Compound	Symmetry	System	Functional	Remark	Result
a-Ga-Zn-O (cation ratio Ga:Zn = 2:1)	-	Ga atom (bonded to 4 O; 3.63 Å from the defect) at an O vacancy (charge +2; the missing O was bonded to 2 Ga and 2 Zn; nearest metals Ga at 2.1 Å, Ga at 2.3 Å, Zn at 2.4 Å, Zn at 2.7 Å and Ga at 3.6 Å)	DFT-r2SCAN	not checked against measurements; a learned potential made the glass; without the cell's charged background, about 0.2 eV higher per unit of positive charge; with the core hole its sign may differ	initial-state chemical shift of the Ga 1s binding energy from its mean in the defect-free film 0.46 eV; initial-state ΔBE(Ga 1s) vs. the same atom without the defect 0.64 eV
PtSSe over ZrS2 (S, Pt and Se planes from the bottom up) under AbC AcB-to-AbC BaC sliding	-	stacking listed bottom to top, anions in uppercase, layers strained to a common in-plane lattice constant	DFT (LDA)	not checked against measurements	lattice parameter 3.601 Å; change in the electrostatic potential discontinuity, top-side minus bottom-side vacuum -189.6 mV; magnitude of ΔP_2D/2 on switching (out-of-plane dipole per unit area) 0.839 pC/m; activation energy for interlayer sliding from AbC AcB stacking 23.03 meV per unit cell; sliding barrier per unit area out of AbC AcB stacking 2.050 meV/Å²; activation energy for interlayer sliding from AbC BaC stacking 10.10 meV per unit cell
superlattice of alternating (110) layers of rock-salt MgO and ZnO	-	alternating layers 2 and 2 cation planes thick, mechanically free	HSE06 on r2SCAN+rVV10 geometries	not checked against measurements	energy with respect to 0.5 rock-salt MgO + 0.5 wurtzite ZnO 128.3 meV per formula unit
o-ZrO2 (Pca2_1) anion-codoped with N (3.12% of the anion sites) and H (3.12% of the anion sites)	-	stress-free Zr32O60N2H2 supercell, uniform ferroelectric switching through the tetragonal phase	r2SCAN+rVV10	this method missed its lab check; real films switch at far lower fields	theoretical intrinsic coercivity from the steepest slope of the polarization-reversal path, forward 9.7 MV/cm; backward intrinsic coercive field (maximum-slope estimate from the switching path) 9.6 MV/cm
magnesia	Fm-3m	vacancy–Ti defect pair (VMg–TiMg), ground-state configuration in each charge state	DD-r2SCAN	not checked against measurements	(0/−1) defect level above the top of the valence band 4.76 eV; pressure coefficient of the (0/-1) transition level relative to the valence band maximum 15 meV/GPa; ∂(E_CBM − ε(0/-1))/∂P 49 meV/GPa
Ti_In with added H near the a-HfO2/a-In2O3 interface	-	3.0 Å from interface 1 on the amorphous In2O3 side	DFT-r2SCAN	one site in one model; its depth differs with its charge; not checked against measurements	binding energy (positive if bound) relative to interstitial H 4.9 Å into the amorphous In2O3, Fermi level at the VBM of amorphous In2O3 -0.37 eV
bare monoclinic HfO2(-111)	-	surface Hf atom (bonded to 6 O, and to O of the adsorbate; 1.1 Å below the adsorbate-free surface's top heavy atom; one of 3 alike) beside intact adsorbed W(CO)6, coverage 0.76 per nm²	HSE06 ΔSCF on r2SCAN+rVV10 geometries	its lab check passed, but had no case like this; its calibration, in a metal, may not carry over; less sure for a transition metal in a compound	Hf 4f7/2 binding energy (referenced to the vacuum level of the adsorbate-free surface, calibrated to one measured line) 21.74 eV
tetragonal rutile stannic oxide	-	O-site C (CO), N↑ − N↓ equivalent to 1 μB at q = +5 and 0 μB at q = +4, higher-lying local minimum at q = +5	HISS	it has rearranged away from the named sites; one charge is never the lowest (negative U); the same atoms are lower as another defect; a lower electronic state was found; an unsure charge correction; such values missed their lab check	free-to-bound emission linewidth at 0 K (electron capture in charge state +5) 0.41 eV
Al2O3 on (0001) GaN	-	N atom (bonded to 3 Ga at 1.84 Å; 2.3 Å from the defect's centre; 6.4 Å into the GaN from the interface at the N face (000-1) of GaN) at a Ga vacancy (charge -3; 4.2 Å into the GaN from the interface at the N face (000-1) of GaN) in a stack	HSE06 ΔSCF	atoms' shifts narrowly missed their lab check; one small model of the interface; the glass has partly ordered	N 1s binding energy shift with respect to the same atom without the defect -2.49 eV
a-InGaZnO (In:Ga:Zn = 2:3:1)	-	O atom (of a hydroxyl; neighbours Ga at 2.02 Å (which has 5 O), Ga at 2.06 Å (5 O), Zn at 2.06 Å (5 O); H at 0.985 Å; 0.98 Å from the defect) at interstitial H (charge +1; as a hydroxyl; nearest metals Ga at 2.6 Å, Zn at 2.6 Å, Ga at 2.6 Å, Ga at 2.9 Å and Ga at 3.3 Å), broadening width 1 eV, energies corrected to reproduce the experimental peak in ZnO	r2SCAN with a full core hole	such values missed their lab check; a learned potential made the glass	E_onset (O K-edge, σ = 0.25 Mb) 534.11 eV; absorption-weighted mean photon energy ⟨E⟩ at the O K edge from 528 to 548 eV 539.93 eV; position of the 1st of 3 absorption peaks at the O K edge 536.5 eV; position of the 2nd of 3 oxygen K-edge absorption peaks 542.9 eV; photon energy at the 3rd of 3 O K-edge absorption maxima 546.7 eV
a-In-Ga-O (cation ratio In:Ga = 1:1)	-	O atom (bonded to 1 In and 2 Ga; 3.54 Å from the defect) at an O vacancy holding one H (charge -1; as H on metal; the missing O was bonded to 1 In and 3 Ga; nearest metals In at 1.5 Å, Ga at 1.7 Å, Ga at 2.1 Å, Ga at 2.7 Å and Ga at 3.0 Å)	HSE06 on r2SCAN geometries	such values missed their lab check; a learned potential made the glass; metals trap two of the electrons, and in HSE06 such forms are almost never as stable as charge +1; includes a lasting rearrangement of the glass	¹⁷O quadrupolar coupling constant C_Q 4.37 MHz
clean InN(11-20)	-	reaction AlCl3(g) → AlCl2* + Cl* (dissociative adsorption; AlCl2 goes to the In atom and Cl to the N atom) at two bonded surface atoms (bare In and bare N), 1.40 nm² cell	r2SCAN+rVV10	-	ZPE correction to the activation barrier, relative to the adsorbed state -0.08 eV; zero-point vibrational contribution to the energy of the activated complex, relative to the separated reactants -0.03 eV; zero-point vibrational energy (ZPVE) correction to the adsorption energy of the reactant before it reacts 0.04 eV; ZPE(product) − ZPE(separated reactants) 0.01 eV